single Mo adatom on Ta(110) with Pt in a quarter of its top layer by r²SCAN+rVV10 (remark: this method missed its lab check on metal adatoms; the added element's arrangement is assumed) => adatom binding energy relative to the free atom (negative = bound) -4.802 eV
a single W adatom on Cu(111) with In in a quarter of its top layer by DFT-PBEsol (remark: the same calculation in r2SCAN+rVV10 missed its lab check on metal adatoms; the adatom is metastable, as it's lower once it enters or rearranges the surface; functionals disagree on its spin; the added element's arrangement is assumed) => adatom binding energy relative to the free atom (negative = bound) -4.487 eV